{"formula": "YSc2S3", "sg": "P-3m1", "case": "(11-20) surface, 3.7 Å film", "xc": "LDA", "DOS near E_F (about ±0.2 eV) [states/eV per atom]": 1.124}
{"formula": "CoPt", "sg": "P4/nmm", "case": "(101) surface, 10.0 Å film", "xc": "HSE12s", "remark": "doubtful: the cells may be in different spin or electronic states, so their differences needn't come from the stated change", "DOS near E_F (about ±0.2 eV) [states/eV per atom]": 0.367, "DOS spin polarization near E_F [%]": -10.48, "largest single-site spin moment (m_max) [Bohr magnetons]": 2.516}
{"formula": "4H hexagonal Ag", "case": "(10-11) slab, 11.4 Å thin film", "xc": "MS-PBEl", "DOS near E_F (about ±0.2 eV) [states/eV per atom]": 0.297}
{"formula": "U2SbN2", "sg": "I4/mmm, #139", "case": "(1 0 0) slab, 5.7 Å thin film", "xc": "PBEsol+D3(BJ)-ATM", "DOS near E_F (about ±0.2 eV) [states/eV per atom]": 2.079, "DOS spin polarization near E_F [%]": 84.76, "largest single-site spin moment (m_max) [Bohr magnetons]": 1.369}
{"formula": "intermetallic Zr8Cu", "sg": "I4/mmm, #139", "case": "(1 0 0) slab, 18.9 Å thin film", "xc": "r2SCAN+SOC", "DOS near E_F (about ±0.2 eV) [states/eV per atom]": 1.173}
{"formula": "intermetallic Sc3Cu", "sg": "Immm, #71", "xc": "rVV10", "DOS near E_F (about ±0.2 eV) [states/eV per atom]": 1.250, "average electron speed at the Fermi level [10⁵ m/s]": 2.016}
{"formula": "Mn2Fe", "sg": "C2/c", "case": "(001) surface, 3.9 Å film", "xc": "r2SCAN", "DOS near E_F (about ±0.2 eV) [states/eV per atom]": 1.060}
{"formula": "tantalum nitride Ta4N5", "sg": "I4/m, #87", "case": "(1 0 0) slab, 13.6 Å thin film", "xc": "EV93", "DOS near E_F (about ±0.2 eV) [states/eV per atom]": 0.297}